DFT results

crystal  space group  case  method  remark  result  experiment
PbSn$_{3}$Se$_{4}$  Cmmm  -  vdW-DF3-opt2  -  volume 27.7 Å³/atom  -
TeSO$_{6}$  R$\bar{3}$  cell parameters taken from TeSeO$_{6}$  DFT (PBEsol)  without LO-TO splitting  top optical phonon 668 cm-1  -
AsSI (arsenic sulfoiodide)  P2$_{1}$/m  -  HSE06+D3  -  calculated band gap 1.99 eV  -
Pt  Fm-3m  -0.5% biaxial strain in the (110) plane  SOGGA  -  density of states within about 0.2 eV of the Fermi level 1.721 states/eV per atom; mean Fermi velocity 4.469 10⁵ m/s; Drude plasma energy (mean over directions) 9.033 eV; resistivity times mean free path, ρλ (mean over directions) 3.424 10⁻¹⁶ Ω m²; energy relative to the unstrained cell 0.745 meV/atom; mean in-plane stress, positive in tension -1.689 GPa  unstrained Pt (Fm-3m): plasma energy 6.6 eV (300 K, infrared Drude fit)
Mg$_{5}$CdS$_{2}$Se$_{4}$  P1  -  optB88-vdW  doubtful: it includes the strain energy of another functional's geometry  energy of formation -1.32 eV/atom  -
CaZn$_{5}$S$_{4}$Se$_{2}$  P3m1  -  DFT (r2SCAN)  -  energy of formation -1.06 eV/atom  -
Hf$_{4}$RhIn  P4/mmm  -  PET-MAD-S 1.6 (machine-learned potential)  -  energy of formation -0.44 eV/atom  -
Ni$_{4}$Mn$_{3}$Cu  Fmm2  -  DFT (r2SCAN)  doubtful: the cell and its end members may not have kept one structure  energy of mixing from NiCu and NiMn in the Pmmn structure -316.0 meV/atom  -
HfTiVN$_{3}$  P3m1  +1.6% biaxial strain parallel to (0001), zero out-of-plane strain  DFT (r2SCAN)  -  calculated band gap 0.00 eV  -
YPb2SbO6  C2/m  +1.5% shear strain between [001] and [010]  DFT (r2SCAN)  -  energy relative to the unstrained cell 0.673 meV/atom; shear stress 1.002 GPa  -
AlGa$_{3}$N$_{2}$Sb$_{2}$  P3m1  -  hybrid DFT (HSE06)  -  calculated band gap 0.00 eV  -
Sc$_{4}$PSb$_{3}$  Cmmm  -  DFT (LDA)  -  energy of formation -1.13 eV/atom  -
SrPd$_{5}$  P6/mmm  -  DFT (PBEsol)  -  elastic constant C33 249.2 GPa; elastic constant C44 60.28 GPa; Poisson's ratio (Hill average) 0.308; longitudinal speed of sound in a polycrystal 4.656 km/s; transverse speed of sound in a polycrystal 2.451 km/s; elastic Debye temperature 310.9 K  -
In2AlSb3  P3m1  -  DFT (LDA)  -  energy of formation -0.12 eV/atom  -
Ta2VN3  Cm  -  PBEsol+DMFT  -  largest lasting moment of a d shell in the paramagnet 0.074 μB; largest instantaneous moment of a d shell 1.661 μB; mass enhancement of the quasiparticles 1.156  -
AlNH$_{2}$  P3m1  cell parameters taken from GaNH$_{2}$  DD-RSH-CAM  -  calculated smallest direct gap 7.816 eV  -
GeSi$_{4}$C$_{4}$Sn  P3m1  -  hybrid DFT (HSE06)  -  lowest optical phonon at the zone centre (negative if imaginary) 61.24 cm⁻¹  -
GaScIn2N4  Cmmm  -  hybrid DFT (HSE06)  -  calculated smallest direct gap 1.986 eV  -
LiRhSe$_{2}$  P$\bar{3}$m1  -  LDA+SOC  -  calculated smallest direct gap 0.504 eV  -
ZrTa2B  C2/m  -  AM05  -  density of states within about 0.4 eV of the Fermi level 0.713 states/eV per atom  -
Al$_{2}$In$_{2}$PAs$_{3}$  C2/m  +1.2% (001) biaxial strain  CHGNet 0.3.0 (machine-learned potential)  without LO-TO splitting  top optical phonon 357 cm-1  -
AlTaO$_{4}$ (aluminum tantalate)  F$\bar{4}$3m  cell parameters taken from GaTaO$_{4}$  DFT (PBEsol)  -  calculated band gap 4.97 eV  -
Ga$_{3}$BP$_{4}$  P$\bar{4}$m2  +2.25% biaxial strain parallel to (001), zero out-of-plane strain  DFT (r2SCAN)  -  energy relative to the unstrained cell 12.47 meV/atom; mean in-plane stress, positive in tension 4.712 GPa  -
La$_{2}$In$_{2}$TeSe$_{3}$  Pm  -  r²SCAN+SOC  -  volume 27.9 Å³/atom  -